DFT results

HSE06 hybrid DFT gives SnCa₂F₈ (C2/m) (+0.75% shear, axes [010] and [001]) a calculated lowest direct bandgap of 7.080 eV. evGW0@r²SCAN predicts that PtMg₂O₄ (Cmmm) has a calculated lowest direct bandgap of 4.541 eV. rev-vdW-DF2 predicts that Pb4CdSTe4 (R3m) (+2.4% shear strain between [11-20] and [1-100]) has a calculated lowest direct bandgap of 0.596 eV. HSE06 hybrid DFT predicts that SnSc₄O₈ (C2/m) (fixed Sc₄GeO₈ cell) has a calculated lowest direct bandgap of 5.946 eV. HSE06 hybrid DFT predicts that Li4SrSb2 (R-3m) has a calculated lowest direct bandgap of 2.064 eV. optPBE-vdW gives KPS (P21/m) a calculated lowest direct bandgap of 0.481 eV. DD-RSH-CAM predicts that thortveitite (Sc₂Si₂O₇) ((100) in-plane biaxial strain of -3%) has a calculated lowest direct bandgap of 8.769 eV. r²SCAN+SOC gives MgPb₂SSe₂ (Imm2) a calculated lowest direct bandgap of 0.907 eV. r²SCAN-L predicts that Al₂GaBP₄ (P3m1) has a calculated lowest direct bandgap of 0.957 eV. DD-PBE0 gives AlBN₂ (Pmn2₁) ((001) in-plane biaxial strain of -1%) a calculated lowest direct bandgap of 6.582 eV. HSE06 hybrid DFT gives InSrCsCl₆ (P312) a calculated lowest direct bandgap of 5.351 eV. HSE06 hybrid DFT gives ZnAlAsS (R3m) (on the lattice of ZnAlPS) a calculated lowest direct bandgap of 2.463 eV.